Simulation summary

Si0.5Ge0.5(100), with OH on each dimer's Si and H on its Ge, on alternate sides of the row, band of the Ge-H stretch of GeH bonded to three Si (one mode per cell), computational cell 1.2 nm² in area / PBEsol (remark: one random arrangement of the alloy) / ν̃_harm: 1984 cm-1
one N2 molecule on free-standing monolayer h-BN with a four-atom hole (one N and its three neighbours) whose 6 rim atoms are replaced by O, in its physisorption well / HSE06-D3(BJ) on r2SCAN+rVV10 geometries / calculated band gap at Γ for a periodic sheet of 68 atoms: 5.86 eV
gas-phase EI fragmentation H2CS + e⁻ → [HCS]⁺ + H + 2e⁻ / CCSD(T)//ωB97X-D3(BJ) (remark: not checked against measurements) / thermodynamic threshold energy at 0 K: 11.47 eV
bare copper(111), reaction SiH2I2 → SiH2I* + I* at a full inhibitor layer of butanethiol (bound by BuSH → C4H9S* + ½ H2; 6.1 per nm²), less one molecule per cell,, A = 1.48 nm², P = 10 Pa / transition-state theory on rev-vdW-DF2//r2SCAN+rVV10 (remark: not checked against measurements; the product can fall back, so it assumes a further step that takes 1 s; with estimated vibrations) / log10 of the net rate per site in s⁻¹ at 250 °C, for this reaction in the absence of competing ones: -10.2 / log10 of the net rate per site in s⁻¹ at 400 °C, for this reaction in the absence of competing ones: -10.6 / log10 of the net rate per site in s⁻¹ at 550 °C, for this reaction in the absence of competing ones: -10.9
amorphous Al2O3 with 7.2 OH/nm², reaction CH3O3S* + H2 → MeSO3H + H* at a full inhibitor layer of methanesulfonic acid (bound by MeSO3H + OH* → CH3SO3* + H2O; 3.6 per nm²), 1.11 nm² of surface per supercell / HSE06-D3(BJ)//r2SCAN+rVV10 (remark: r2SCAN+rVV10 missed its lab check on layers' densities and losses; a lower path may exist; one patch of a glass that a learned potential made; the reference surface relaxed to a lower form; the slab has a lower form) / Ea from the adsorbed state: 2.18 eV / ETS − E(separated reactants): 2.08 eV
SrIrIn2 (Cmcm, no. 63), r2SCAN cell and atomic positions, with b > c > a / r2SCAN + Boltzmann transport with a constant relaxation time (remark: this method missed its lab check on Hall coefficients for a constant mean free path; the mean Hall coefficient's sign depends on the scattering that is assumed; so anisotropic that a polycrystal's value can lie far from the mean) / low-field Hall coefficient R0 for H ∥ a at T = 295 K: -1.77 ×10⁻¹⁰ m³/C / ordinary low-field Hall coefficient RH for B ∥ b at 295 K (negative for electrons): 1.88 ×10⁻¹⁰ m³/C / low-field ordinary Hall coefficient RH at 295 K for B ∥ c: 1.59 ×10⁻¹⁰ m³/C / ordinary ⟨RH⟩ (295 K, B → 0, orientation average): 0.565 ×10⁻¹⁰ m³/C
a-InGaZnO (In:Ga:Zn = 10:1:1), In atom (bonded to 6 O at 2.09 to 2.26 Å), undefected host, quenched structure no. 3 / r2SCAN (remark: such values missed their lab check, which had only other elements; a learned potential made the glass) / QCC C_Q for In-115: 148 MHz / η (EFG): 0.36
fragmentation of adsorbed Al(C2H5)(CH3) into Al(CH3) and C2H5 adspecies on Al-terminated Al3Ti(110) / optB88-vdW//rev-vdW-DF2 (remark: the same calculation in rev-vdW-DF2 missed its lab check; no saddle, as the path falls straight to the products) / forward barrier on the proposed reaction coordinate, measured from the adsorbed reactant: 0.05 eV
beta-silicon nitride, Nb_Si, q = +1, defect density 1×10²⁰ cm⁻³, without phonon-carrier scattering, orientational average / HSE06 (partly with r2SCAN force constants) + T-matrix and Boltzmann transport (remark: the same calculation in r2SCAN missed its lab check on dopants that give free carriers; the defect's scattering is probably a little low; may not be converged in the phonon mesh; this method makes the pure crystal's conductivity far too high) / additional thermal resistivity at 300 K: 8.2 m K/kW
clean NiAl(110) surface, Cl atom (bonded to W, and to Al of the surface; one of 4 alike) of intact adsorbed WCl5, adsorbed at a surface density of 1.08 × 10¹⁴ per cm² / r2SCAN ΔSCF on r2SCAN+rVV10 geometries (remark: not checked against measurements; may include a change of magnetic state) / ΔBE(Cl 2p3/2) vs. Cl bonded to H in HCl(g) (adsorbate-free surface work function Φ added): -3.89 eV / core-hole screening part of the Cl 2p3/2 CLS relative to Cl bonded to H in an isolated HCl molecule, with the pre-adsorption surface work function added to the binding energy: -4.05 eV
bare Co(0001), surface Co atom (bonded to 9 Co, and to 2 C of the adsorbate; 0.1 Å above the adsorbate-free surface's top heavy atom) beside intact adsorbed hexafluorobutadiene, coverage 1.19 per nm² / RPBE ΔSCF on r2SCAN+rVV10 geometries (remark: its lab check passed, but had no case like this; about the mean of a spin-split line) / ΔBE(Co 2p3/2) vs. the substrate peak: 0.15 eV
wurtzite-type GaN with lutetium substituted on 16.7% of the cation sites, (0001) epitaxial film, -3% biaxial strain, alloy modeled by one Ga40Lu8N48 SQS / r2SCAN (remark: not checked against measurements) / cell length a: 3.174 Å / c lattice parameter: 5.360 Å
electron-induced heterolytic cleavage GeH2I2 → GeH2I⁺ + I⁻ in the gas phase / CCSD(T)//ωB97X-D3(BJ) (remark: not checked against measurements) / thermodynamic threshold energy at 0 K: 7.39 eV
substitutional Cu on Si sites at the Σ11 (113)[1-10] STGB in fluorite CoSi2, 2.13 solute atoms/nm² / r2SCAN + Landauer transport (remark: this method missed its lab check on pure metals' clean boundaries; may not be converged) / RA_doped − RA_clean: -0.34 fΩ m² / specific resistance: 1.64 fΩ m² / mean electron reflectance: 56.8 % / area-normalized Landauer conductance: 0.3461 ×10¹⁵ S/m²
gas-phase dissociative electron attachment e⁻ + GeH3(OtBu) → GeH2(OtBu)⁻ + H / r2SCAN-D4//ωB97X-D3(BJ) (remark: not checked against measurements) / thermodynamic threshold energy at 0 K: 1.64 eV
w-Al0.67Sc0.33N(0001) capacitor (Al(111) electrodes, shorted, V = 0), 8 cation planes thick, ordered alloy with zigzag chains of the rarer cation, fcc Al strained to fit the film, abrupt single-domain model, with 1 N added for each outermost cation at its top interface, polarized toward the top interface / PBEsol on r2SCAN+rVV10 geometries (remark: the same calculation in HSE06 missed its lab check; an electrode reconstructed; a band edge is near the Fermi level in r2SCAN+rVV10, so carriers may spill into the film) / electron Schottky barrier height with polarization pointing away from the interface: 0.51 eV / Φn (P pointing toward the interface): -0.11 eV / p-type SBH (polarization away from the interface): 2.17 eV / EF − EV at the interface that the polarisation points towards: 2.79 eV